With r2SCAN+U, we obtain for BaCo2P2O8 (space group R-3) (absolute temperature 600 K) a κL along a of 2.5 W m-1 K-1, a κph ∥ b of 2.5 W m-1 K-1 and a LTC along the c-axis of 1.2 W m-1 K-1.

Calculations on GaCuSeS (space group I212121) (absolute temperature 600 K) with r2SCAN yield a phonon thermal conductivity of 3.1 W m-1 K-1, an isotopically pure lattice thermal conductivity of 3.1 W m-1 K-1, a lattice thermal conductivity at a grain size of 100 nm of 1.8 W m-1 K-1, a thermal diffusivity α (lattice only) of 1.5 mm²/s, a CV of 2.02 MJ/(m³ K) and an anharmonic linewidth/frequency (heat-capacity-weighted, %) of 5.7.

With r2SCAN+rVV10, we obtain for BaSrAg2P2 (barium strontium silver phosphide) (space group P-3m1) (absolute temperature 300 K) a κL along a of 4.4 W m-1 K-1, a κph ∥ b of 4.4 W m-1 K-1 and a LTC along the c-axis of 3.0 W m-1 K-1.

With r2SCAN+U, we obtain for Mg14ZnNiO16 (magnesium zinc nickel oxide) (space group P4/mmm) (absolute temperature 600 K) a κL along a of 13 W m-1 K-1, a κph ∥ b of 13 W m-1 K-1 and a LTC along the c-axis of 13 W m-1 K-1.

With r2SCAN+U, we obtain for MgNiSnO4 (space group Imma) (at 300 K) a phonon thermal conductivity of 26 W m-1 K-1, an isotopically pure lattice thermal conductivity of 27 W m-1 K-1, a lattice thermal conductivity at a grain size of 100 nm of 10 W m-1 K-1, a thermal diffusivity α (lattice only) of 9.5 mm²/s, a CV of 2.73 MJ/(m³ K) and an anharmonic linewidth/frequency (heat-capacity-weighted, %) of 0.91.

With r2SCAN+U, we obtain for MgFeSiO4 (space group Pnma) (at 300 K) a phonon thermal conductivity of 6.6 W m-1 K-1, an isotopically pure lattice thermal conductivity of 6.7 W m-1 K-1, a lattice thermal conductivity at a grain size of 100 nm of 4.6 W m-1 K-1, a thermal diffusivity α (lattice only) of 2.4 mm²/s, a CV of 2.72 MJ/(m³ K) and an anharmonic linewidth/frequency (heat-capacity-weighted, %) of 2.1.

Calculations on Fe3B7O13Cl (space group R3c) (absolute temperature 600 K) with r2SCAN+U yield a phonon thermal conductivity of 5.2 W m-1 K-1, an isotopically pure lattice thermal conductivity of 5.2 W m-1 K-1, a lattice thermal conductivity at a grain size of 100 nm of 3.7 W m-1 K-1, a thermal diffusivity α (lattice only) of 1.5 mm²/s, a CV of 3.56 MJ/(m³ K) and an anharmonic linewidth/frequency (heat-capacity-weighted, %) of 2.0.

Calculations on Ba2LuFeO6 (barium lutetium iron oxide) (space group Fm-3m) (absolute temperature 600 K) with r2SCAN+U yield a phonon thermal conductivity of 3.6 W m-1 K-1, an isotopically pure lattice thermal conductivity of 3.6 W m-1 K-1, a lattice thermal conductivity at a grain size of 100 nm of 2.7 W m-1 K-1, a thermal diffusivity α (lattice only) of 1.2 mm²/s, a CV of 2.92 MJ/(m³ K) and an anharmonic linewidth/frequency (heat-capacity-weighted, %) of 3.9.

With r2SCAN+U, we obtain for La3MoO7 (lanthanum molybdenum oxide) (space group P212121) (absolute temperature 300 K) a phonon thermal conductivity of 1.9 W m-1 K-1, an isotopically pure lattice thermal conductivity of 1.9 W m-1 K-1, a lattice thermal conductivity at a grain size of 100 nm of 1.6 W m-1 K-1, a thermal diffusivity α (lattice only) of 0.85 mm²/s, a CV of 2.28 MJ/(m³ K) and an anharmonic linewidth/frequency (heat-capacity-weighted, %) of 3.9.

With r2SCAN, we obtain for ε-Al8Fe5 (absolute temperature 300 K) (remark: metallic, and in good metals electrons carry most of the heat; the lattice part leaves out scattering by electrons, so may be too high) a phonon thermal conductivity of 2.0 W m-1 K-1, an isotopically pure lattice thermal conductivity of 2.0 W m-1 K-1, a lattice thermal conductivity at a grain size of 100 nm of 1.8 W m-1 K-1, a thermal diffusivity α (lattice only) of 0.72 mm²/s, a CV of 2.76 MJ/(m³ K) and an anharmonic linewidth/frequency (heat-capacity-weighted, %) of 3.1.

With r2SCAN, we obtain for CuZnP2O7 (space group P-1) (at 600 K) a κL along a of 2.9 W m-1 K-1, a κph ∥ b of 3.0 W m-1 K-1 and a LTC along the c-axis of 1.8 W m-1 K-1.

Calculations on Mn4Nb2O9 (manganese niobium oxide) (space group P-3c1) (absolute temperature 300 K) with r2SCAN+U yield a phonon thermal conductivity of 4.1 W m-1 K-1, an isotopically pure lattice thermal conductivity of 4.1 W m-1 K-1, a lattice thermal conductivity at a grain size of 100 nm of 3.1 W m-1 K-1, a thermal diffusivity α (lattice only) of 1.5 mm²/s, a CV of 2.81 MJ/(m³ K) and an anharmonic linewidth/frequency (heat-capacity-weighted, %) of 3.4.